Calculations on the Cl_O defect in a-Ga-Zn-O (Ga/Zn = 1/5) (at an O site originally bonded to Ga at 1.80 Å, Ga at 1.82 Å, Zn at 1.96 Å) with HSE06 (remark: a learned potential made the glass; not checked against measurements; one site in one model) yield a ΔE_rxn of O vacancy filling (½Cl2 reference, charge 0 → +1, EF = EC, negative when favored) of -0.50 eV and a ΔE_rxn of O vacancy filling (½Cl2 reference, charge +2 → +1, EF = EC, negative when favored) of -2.13 eV.
With HSE06 (relaxed in HSE06), we obtain for nitrogen incorporated in place of oxygen in the amorphous InGaZnO4 network (at an O site originally bonded to Zn at 1.91 Å, In at 2.09 Å, In at 2.18 Å, In at 2.27 Å) (remark: a learned potential made the glass; not checked against measurements, and a related check on crystals missed; one site in one model) a ΔE_rxn of O vacancy filling (½N2 reference, charge 0 → -1, EF = EC, negative when favored) of 0.17 eV and a ΔE_rxn of O vacancy filling (½N2 reference, charge +2 → -1, EF = EC, negative when favored) of -1.20 eV.
With DD-PBE0, we obtain for the Cl_O defect in a-In-Ga-O (In/Ga = 1/2) (at an O site originally bonded to Ga at 1.86 Å, Ga at 1.87 Å, Ga at 2.06 Å) (remark: a learned potential made the glass; not checked against measurements; one site in one model; includes a lasting rearrangement of the glass) a ΔE_rxn of O vacancy filling (½Cl2 reference, charge 0 → +1, EF = EC, negative when favored) of -2.01 eV and a ΔE_rxn of O vacancy filling (½Cl2 reference, charge +2 → +1, EF = EC, negative when favored) of -2.54 eV.
With HSE06 (relaxed in HSE06), we obtain for Cl on O's site in amorphous Ga2O3 (at an O site originally bonded to Ga at 1.86 Å, Ga at 1.86 Å, Ga at 1.91 Å) (remark: a learned potential made the glass; not checked against measurements; one site in one model) a ΔE_rxn of O vacancy filling (½Cl2 reference, charge 0 → +1, EF = EC, negative when favored) of -0.45 eV and a ΔE_rxn of O vacancy filling (½Cl2 reference, charge +2 → +1, EF = EC, negative when favored) of -3.34 eV.
With DD-PBE0, we obtain for a substitutional nitrogen impurity (N_O) in amorphous In-Ga-Zn-O of composition In:Ga:Zn = 5:1:3 (at an O site originally bonded to Ga at 1.85 Å, Zn at 1.94 Å, Zn at 1.95 Å) (remark: a learned potential made the glass; not checked against measurements, and a related check on crystals missed; one site in one model) a ΔE_rxn of O vacancy filling (½N2 reference, charge 0 → -1, EF = EC, negative when favored) of -0.69 eV and a ΔE_rxn of O vacancy filling (½N2 reference, charge +2 → -1, EF = EC, negative when favored) of -1.08 eV.